Simulation summary

According to PBE+U, BaYCrO₄ (barium yttrium chromium oxide) (Pnma, No. 62) has a net magnetic moment μ of 0.0 Bohr magnetons per atom.

At the PBE+D3 level, LaAlSi (I41md) shows a calculated bandgap energy of 0.0 eV.

According to DFT (LDA), RbKRe₄As₄ (rubidium potassium rhenium arsenide) (C2/m, No. 12) (+1.5% biaxial strain in (010), no Poisson relaxation) has a ⟨dNN⟩ of 2.671 Å, a shortest Re–X distance (X in the first shell) of 2.479 Å and a longest Re–X distance (X = first-shell neighbor) of 2.851 Å.

At the DFT-PBEsol level, intermetallic WCu (P4/nmm, No. 129) (+1.6% biaxial strain in (100), no Poisson relaxation) shows a ⟨dNN⟩ of 2.589 Å, a shortest W–X distance (X in the first shell) of 2.638 Å and a longest W–X distance (X = first-shell neighbor) of 3.228 Å.